| Compound | Case | Method | Remark | Lower bound on log10 of the ratio of uptake rates, Cu(111) to SiO$_2$, at 150 °C | Lower bound on log10 of the ratio of uptake rates, Cu(111) to SiO$_2$, at 250 °C | Lower bound on log10 of the ratio of uptake rates, Cu(111) to SiO$_2$, at 350 °C | Upper limit of log10 of the uptake rate on Cu(111) over that on SiO$_2$ at 150 °C | Upper limit of log10 of the uptake rate on Cu(111) over that on SiO$_2$ at 250 °C | Upper limit of log10 of the uptake rate on Cu(111) over that on SiO$_2$ at 350 °C |
|---|---|---|---|---|---|---|---|---|---|
| clean Cu(111) vs. amorphous SiO$_2$ with 4.1 OH/nm² | initial uptake of AlCl3 with no inhibitor, precursor at 10 Pa | transition-state theory on optB88-vdW//r²SCAN+rVV10 (no better than guessing on published processes) | r2SCAN+rVV10 missed its lab check on sticking probabilities; first steps on ideal surfaces, not a film's selectivity; one patch of a glass that a learned potential made; the limits are for a further step that takes 1 s or no time; the reference surface relaxed to a lower form; the slab has a lower form; this approach missed its lab check on selectivity; uptake on Cu(111) may be too high; uptake on SiO2 may be too high | -3.8 | -6.1 | -7.6 | 0.0 | 0.0 | 0.0 |